Simulation summary

When the (100) surface of BaRuIrGe2 in I-4m2 (8.5 Å film) is calculated with r²SCAN+SOC, the ionization potential is 3.8 eV.

When a neutral Se vacancy in Y6Ge3Se2Te in C2/m (36-atom cell) is calculated with r2SCAN meta-GGA, the DOS near EF (about ±0.4 eV) is 0.230 states/eV per atom.

When the (11-20) surface of Mo2O3 in R-3c (9.3 Å film) is calculated with r2SCAN meta-GGA, the average nearest-neighbor distance is 2.014 Å, the height difference between the highest and lowest nuclei in the film is 8.419 Å and the shortest interatomic distance is 1.917 Å.

When a (10-10) film of Pd2Ga2Al (about 11 Å thick (on the ordered crystal's own axes)) is calculated with HSEsol, the DOS near EF (about ±0.2 eV) is 0.326 states/eV per atom.

We ran DFT (PBEsol) on a Ga atom occupying a Si lattice site in Ba3Ge2Si2 in Immm (1 out of 10) and found that its DOS near EF (about ±0.4 eV) is 0.545 states/eV per atom.

We ran N12 on the (0001) face of Y2Pt6P in R-3m (17.0 Å thick film) and found that its DOS near EF (about ±0.2 eV) is 0.327 states/eV per atom.

We ran LAK on the (110) surface of RhAsP in P21/c (8.0 Å film) and found that its work function Φ is 4.7 eV.

When the (11-20) surface of CsLaSTe in R3m (6.7 Å film) is calculated with r2SCAN meta-GGA, the ionization potential is 4.0 eV.

When the (100) face of Pb5SSe4 in I4/m (9.6 Å thick film) is calculated with N12, the CBM depth below vacuum is 3.3 eV.

We ran r2SCAN meta-GGA on LaSeO3F in P21/m and found that its theoretical smallest direct gap is 4.745 eV.

When CaRu2CP in Cmcm is calculated with PET-OMat-S (machine-learned potential), the formation energy from the elements is -0.5 eV/atom.

We ran OFR2 on an Au atom occupying a Cu lattice site in MgCu2SbS4 in I-42m (1 out of 8) (remark: doubtful: it includes the strain energy of another functional's geometry) and found that its substitution energy E_sub is 0.7 eV.